BaO12P2W2 (P2_1/c, no. 14) / r2SCAN / modulus of rigidity: 41.9 GPa / E: 104 GPa / Poisson ratio (ν): 0.24 / mass density: 5.46 g cm⁻³ / incompressibility K: 61.7 GPa / universal anisotropy index (5G_V/G_R + K_V/K_R − 6): 1.7
In2Pt3SnY3 (Amm2, no. 38) / r2SCAN / modulus of rigidity: 48.2 GPa / E: 127 GPa / Poisson ratio (ν): 0.31 / mass density: 10.2 g cm⁻³ / incompressibility K: 113 GPa / universal anisotropy index (5G_V/G_R + K_V/K_R − 6): 0.47
CS2Y3 (C2/m, no. 12) / r2SCAN / modulus of rigidity: 73.9 GPa / E: 180 GPa / Poisson ratio (ν): 0.21 / mass density: 4.81 g cm⁻³ / incompressibility K: 105 GPa / universal anisotropy index (5G_V/G_R + K_V/K_R − 6): 0.30
ordered Zr0.5Ti0.5Cu (Fm-3m, no. 225) / r2SCAN / modulus of rigidity: 36.5 GPa / E: 100 GPa / Poisson ratio (ν): 0.37 / mass density: 6.92 g cm⁻³ / incompressibility K: 129 GPa / universal anisotropy index (5G_V/G_R + K_V/K_R − 6): 0.26
Ba2SrAu6 (P6/mmm) / r2SCAN / modulus of rigidity: 17.7 GPa / E: 47.7 GPa / Poisson ratio (ν): 0.35 / mass density: 10.4 g cm⁻³ / incompressibility K: 46.6 GPa / universal anisotropy index (5G_V/G_R + K_V/K_R − 6): 0.68
Pd2PtTa (I-4m2, no. 119) / r2SCAN / modulus of rigidity: 104 GPa / E: 274 GPa / Poisson ratio (ν): 0.32 / mass density: 16 g cm⁻³ / incompressibility K: 251 GPa / universal anisotropy index (5G_V/G_R + K_V/K_R − 6): 0.61
mayenite electride (C12A7:e-) / r2SCAN / modulus of rigidity: 53.6 GPa / E: 137 GPa / Poisson ratio (ν): 0.28 / mass density: 2.64 g cm⁻³ / incompressibility K: 105 GPa / universal anisotropy index (5G_V/G_R + K_V/K_R − 6): 0.00
La3YIn (Cmcm) / r2SCAN / modulus of rigidity: 20.2 GPa / E: 50.8 GPa / Poisson ratio (ν): 0.26 / mass density: 6.34 g cm⁻³ / incompressibility K: 35.2 GPa / universal anisotropy index (5G_V/G_R + K_V/K_R − 6): 0.61
NiSn6Sr2 (P-3m1, no. 164) / r2SCAN / modulus of rigidity: 21.5 GPa / E: 55.0 GPa / Poisson ratio (ν): 0.28 / mass density: 6.60 g cm⁻³ / incompressibility K: 41.3 GPa / universal anisotropy index (5G_V/G_R + K_V/K_R − 6): 0.16
As2NNi2Sr2 (C2/m, no. 12) / r2SCAN / modulus of rigidity: 35.6 GPa / E: 91.4 GPa / Poisson ratio (ν): 0.28 / mass density: 5.74 g cm⁻³ / incompressibility K: 68.5 GPa / universal anisotropy index (5G_V/G_R + K_V/K_R − 6): 0.54
K3SnTe3 (P2_1/c, no. 14) / r2SCAN+rVV10 / modulus of rigidity: 9.0 GPa / E: 22.7 GPa / Poisson ratio (ν): 0.26 / mass density: 3.71 g cm⁻³ / incompressibility K: 15.6 GPa / universal anisotropy index (5G_V/G_R + K_V/K_R − 6): 0.20; vs observed: K3SnTe3 (monoclinic): density = 3.66 g/cm³ (X-ray density)
Al12LaPd6 (R-3m, no. 166) / r2SCAN / modulus of rigidity: 49.5 GPa / E: 130 GPa / Poisson ratio (ν): 0.31 / mass density: 5.65 g cm⁻³ / incompressibility K: 115 GPa / universal anisotropy index (5G_V/G_R + K_V/K_R − 6): 0.76
BiNiO6Sb (P4_2nm, no. 102) / r2SCAN+U / modulus of rigidity: 82.5 GPa / E: 214 GPa / Poisson ratio (ν): 0.30 / mass density: 7.54 g cm⁻³ / incompressibility K: 171 GPa / universal anisotropy index (5G_V/G_R + K_V/K_R − 6): 1.6
TiCrAs2 (P-3m1) / r2SCAN / modulus of rigidity: 70.6 GPa / E: 173 GPa / Poisson ratio (ν): 0.23 / mass density: 6.08 g cm⁻³ / incompressibility K: 106 GPa / universal anisotropy index (5G_V/G_R + K_V/K_R − 6): 0.71
FLa2O5Sb (P2_1/c, no. 14) / r2SCAN / modulus of rigidity: 58.3 GPa / E: 154 GPa / Poisson ratio (ν): 0.32 / mass density: 6.80 g cm⁻³ / incompressibility K: 144 GPa / universal anisotropy index (5G_V/G_R + K_V/K_R − 6): 0.43
Gd2Ru2O7 (gadolinium ruthenate) (Fd-3m, no. 227) / r2SCAN / modulus of rigidity: 91.9 GPa / E: 240 GPa / Poisson ratio (ν): 0.31 / mass density: 7.79 g cm⁻³ / incompressibility K: 206 GPa / universal anisotropy index (5G_V/G_R + K_V/K_R − 6): 0.00
ScCrRh4Al2 (P4/mmm) / r2SCAN / modulus of rigidity: 91.2 GPa / E: 236 GPa / Poisson ratio (ν): 0.29 / mass density: 8.25 g cm⁻³ / incompressibility K: 191 GPa / universal anisotropy index (5G_V/G_R + K_V/K_R − 6): 0.13
MgRbTe3Y (Cmcm, no. 63) / r2SCAN+rVV10 / modulus of rigidity: 13.1 GPa / E: 32.7 GPa / Poisson ratio (ν): 0.25 / mass density: 4.56 g cm⁻³ / incompressibility K: 20.4 GPa / universal anisotropy index (5G_V/G_R + K_V/K_R − 6): 2.7
BaNiIn3 (I4mm) / r2SCAN / modulus of rigidity: 25.2 GPa / E: 65.4 GPa / Poisson ratio (ν): 0.30 / mass density: 6.95 g cm⁻³ / incompressibility K: 53.5 GPa / universal anisotropy index (5G_V/G_R + K_V/K_R − 6): 0.51
Ca2Pt2O7 (Fd-3m) / r2SCAN / modulus of rigidity: 72.9 GPa / E: 190 GPa / Poisson ratio (ν): 0.30 / mass density: 7.25 g cm⁻³ / incompressibility K: 163 GPa / universal anisotropy index (5G_V/G_R + K_V/K_R − 6): 0.03
Au3PdSr4 (Pmm2, no. 25) / r2SCAN / modulus of rigidity: 19.9 GPa / E: 51.6 GPa / Poisson ratio (ν): 0.30 / mass density: 7.51 g cm⁻³ / incompressibility K: 42.7 GPa / universal anisotropy index (5G_V/G_R + K_V/K_R − 6): 0.21
Ge2SnSr2 (P4/mbm, no. 127) / r2SCAN / modulus of rigidity: 27.5 GPa / E: 68.1 GPa / Poisson ratio (ν): 0.24 / mass density: 5.25 g cm⁻³ / incompressibility K: 43.0 GPa / universal anisotropy index (5G_V/G_R + K_V/K_R − 6): 0.74
C8H21NO4S (P-1, no. 2) / r2SCAN+rVV10 / modulus of rigidity: 5.9 GPa / E: 15.2 GPa / Poisson ratio (ν): 0.28 / mass density: 1.36 g cm⁻³ / incompressibility K: 10.5 GPa / universal anisotropy index (5G_V/G_R + K_V/K_R − 6): 3.1
In4La5Mg (P4/mmm, no. 123) / r2SCAN / modulus of rigidity: 21.0 GPa / E: 54.7 GPa / Poisson ratio (ν): 0.30 / mass density: 6.27 g cm⁻³ / incompressibility K: 46.3 GPa / universal anisotropy index (5G_V/G_R + K_V/K_R − 6): 3.2